rev-vdW-DF2 gives Al(N(CH3)2)Cp adsorbed on Al/Sc-terminated Al3Sc(111) (remark: this method missed its lab check) a formation energy (against Al(s), CH4(g), NH3(g) and H2(g)) of 5.83 eV. r2SCAN gives an In_Hf center in monoclinic HfO₂ (defect charge of -1) (remark: such values missed their lab check, which had only other elements; the frozen core may make Hf's shifts 10 to 20% too large) an initial-state Hf 4f binding-energy shift from the perfect crystal (one atom 3.3 Å from the defect's centre) of -0.30 eV, an initial-state Hf 4f binding-energy shift from the perfect crystal (mean over 2 atoms 3.4 Å from the defect's centre, the lower in value of 2 sorts there) of -0.29 eV, an initial-state Hf 4f binding-energy shift from the perfect crystal (mean over 2 atoms 3.4 Å from the defect's centre, the higher in value of 2 sorts there) of -0.21 eV, an initial-state Hf 4f binding-energy shift from the perfect crystal (one atom 3.5 Å from the defect's centre) of -0.22 eV, an initial-state Hf 4f binding-energy shift from the perfect crystal (one atom 3.6 Å from the defect's centre) of -0.25 eV and an initial-state Hf 4f binding-energy shift from the perfect crystal (one atom 3.9 Å from the defect's centre) of -0.30 eV. HSE06 predicts that a Bi_Hf center in zircon-type HfSiO₄ (ground-state configuration in each charge state) (remark: not checked against measurements) has a lowest principal value of the elastic dipole (positive if it expands the crystal) (charge -1, Fermi level at the valence band top) of 20.8 eV, a middle principal value of the elastic dipole (positive if it expands the crystal) (charge -1, Fermi level at the valence band top) of 20.8 eV and a highest principal value of the elastic dipole (positive if it expands the crystal) (charge -1, Fermi level at the valence band top) of 22.0 eV. rev-vdW-DF2 gives the band of the rock of SiH2 bonded to C and Ge (mixed with the rock of CH3 bonded to Si; one mode per cell) at the reacting site after the step SiH3CH3(g) → SiH2CH3* + H* (at the two atoms of one dimer (bare Si and bare Ge)) on pristine Si(001)(2×1) (2.4 nm² surface cell) (remark: the product may have lower forms) a harmonic wavenumber of 427 cm-1. LAK on r²SCAN geometries gives a Zn atom (bonded to 4 O at 1.92 to 2.01 Å) in amorphous oxide of Ga and Zn in the atomic ratio 2:1 (pristine structure from quench run 2) (remark: such values missed their lab check; a learned potential made the glass) a quadrupole coupling C_Q of ⁶⁷Zn of 10.3 MHz. ωB97M-V/SMD//B3LYP-D4 predicts that peracetic acid oxidation of the Ge-H bond of the germanium model cluster Ge(GeH₃)₂(OH)-H in water (3 extra explicit waters, c(etchant) = 1 mol/L, oxidation in one step) (remark: this method missed its lab check; probably too high, as this functional overestimates saddles with a long O-O bond) has an electronic energy of the transition state relative to the separated reactants (Ge-O forms, H-O forms, Ge-H breaks and O-O breaks) of 64.9 kJ/mol. optB88-vdW//rev-vdW-DF2 gives Rh(CH₃)Cl₂* dissociation into RhCl₂* and CH₃* on the Al/Rh-terminated RhAl(110) surface (remark: the same calculation in rev-vdW-DF2 missed its lab check) an activation barrier from the adsorbed reactant of 0.70 eV. r²SCAN with HSE06 band edges gives a Ca_Zn center in B4 ZnO an only stable charge of 0.00 e. binary-encounter-Bethe (BEB) theory on Hartree-Fock orbitals with an ωB97M-V threshold gives gaseous C2H3F (name: fluoroethylene) (remark: not checked against measurements) a total electron-impact ionization cross section at 12 eV of 0.179 Å², a total electron-impact ionization cross section at 15 eV of 0.514 Å², a total electron-impact ionization cross section at 20 eV of 1.32 Å², a total electron-impact ionization cross section at 30 eV of 3.00 Å², a total electron-impact ionization cross section at 50 eV of 4.69 Å² and a total electron-impact ionization cross section at 70 eV of 5.24 Å². r²SCAN+rVV10 gives one Pd atom on a substrate-free 1T-HfS₂ single layer with an isolated S vacancy in the upper atomic plane of S (at the saddle point for penetration through the sheet) a height above the sheet's mid-plane of -0.19 Å, a Bader charge of Pd of -0.28 e, a shortest Pd-S distance of 2.44 Å, a shortest Pd-Hf distance of 2.56 Å and a deformation energy of the sheet of 0.66 eV. r2SCAN gives interstitial iron (Feᵢ) diffusion in β-Si₃N₄ (space group P6₃/m) (path: the lowest for long-range travel along one line, charge +1) (remark: the supercell may bias an open shell's anisotropy; not checked against measurements) a lowest principal value of the saddle's elastic dipole less the ground state's orientation average (positive if it expands the crystal) of -1.2 eV, a middle principal value of the saddle's elastic dipole less the ground state's orientation average (positive if it expands the crystal) of -0.1 eV and a highest principal value of the saddle's elastic dipole less the ground state's orientation average (positive if it expands the crystal) of 4.3 eV. HSE06 on r²SCAN geometries predicts that an In atom (bonded to 5 O; 3.52 Å from the defect) at an O vacancy holding one H (charge +1; as H on metal; the missing O was bonded to 2 In and 1 Ga; nearest metals Ga at 1.9 Å, In at 2.1 Å, In at 2.7 Å, In at 3.5 Å and In at 3.6 Å) in InGaZnO₄ (amorphous) (remark: such values missed their lab check, which had only other elements; a learned potential made the glass) has a quadrupole coupling C_Q of ¹¹⁵In of 147 MHz.